First-principles data

| formula | symmetry | system | method | remark | result | observed |
|---|---|---|---|---|---|---|
| tetragonal Mg4RhAg | No. 123 | - | DFT-LDA | - | volume 17.1 Å³ per atom | - |
| monoclinic ordered Hf0.75Zr0.25S2 | No. 10 | - | r2SCAN meta-GGA | - | volume 22.2 Å³ per atom | - |
| monoclinic In5GaAsPSb4 | No. 8 | uniaxially strained by -0.5% along [100] | PET-MAD-S 1.6 (machine-learned potential) | - | energy relative to the unstrained structure 0.106 meV per atom; axial stress under uniaxial loading (tensile positive) -0.217 GPa | - |
| HfSiO4 | I41/amd | -2% biaxial strain in the (110) plane | DFT (PBEsol) | - | lowest q = 0 optical phonon frequency ν_opt (minus sign if imaginary) 120.8 1/cm | - |
| hexagonal Ta2WN3 | No. 190 | - | DFT (PBEsol) | - | C33 635.0 GPa; C44 161.5 GPa; Voigt-Reuss-Hill Poisson ratio ν_VRH 0.315; longitudinal wave speed cL in a polycrystal 5.952 km s⁻¹; transverse sound velocity vt of the polycrystalline aggregate 3.093 km s⁻¹; Debye temperature derived from elastic moduli 462.8 K | - |
| rhombohedral ordered Mg0.2Zn0.8Se0.4Te0.6 | No. 160 | - | r2SCAN meta-GGA | without LO-TO splitting | highest phonon wavenumber at q = 0 (without LO–TO splitting) 304 1/cm | - |
| BeCdZn2S4 | R3m | - | DFT (PBEsol) | - | B0 75 GPa | - |
| CsCl-type PdIn | - | uniaxially strained by -0.8% along [110] | DFT-LDA | - | theoretical energy gap 0.00 eV | unstrained PdIn (B2, Pm-3m): band gap 0 eV (a metal, no gap) |
| KVCl6 | F-43m | - | MACE-MPA-0 (machine-learned potential) | without LO-TO splitting | highest phonon wavenumber at q = 0 (without LO–TO splitting) 333 1/cm | - |
| RbKNa4H6 | C2/m | - | r2SCAN+D4 | - | E_f -0.29 eV atom⁻¹ | - |
| tetragonal SrCa2LiN | No. 123 | - | PET-OMAD-S (machine-learned potential) | - | C44 18.53 GPa; Voigt-Reuss-Hill Poisson ratio ν_VRH 0.244; longitudinal wave speed cL in a polycrystal 5.272 km s⁻¹; transverse sound velocity vt of the polycrystalline aggregate 3.067 km s⁻¹; Debye temperature derived from elastic moduli 343.2 K | - |
| tetragonal ordered ZnS0.75Se0.25 | No. 115 | - | r2SCAN+D4+SOC | - | theoretical lowest direct bandgap 2.370 eV | - |
| Mg6CuAg | I4/mmm | - | DFT (PBEsol) | - | B0 48 GPa | - |
| cubic VTaNbIr | No. 216 | same cell size and shape as TiTaNbIr | r2SCAN+SOC | doubtful | avg. Fermi velocity vF 2.018 10⁵ m/s | - |
| trigonal LiAlS2 (lithium aluminum disulfide) | No. 164 | - | PET-MAD-S 1.6 (machine-learned potential) | - | volume 15.9 Å³ per atom | - |
| rhombohedral LaBiSc2O6 | No. 146 | - | HSE06 hybrid DFT | - | volume 13.5 Å³ per atom | - |